Calculated properties

| crystal | symmetry | functional | In–neighbour distance averaged over the 6 closest atoms [Å] |
|---|---|---|---|
| monoclinic ordered Sc0.5In0.5N | C2 | DFT-PBE | 2.339 |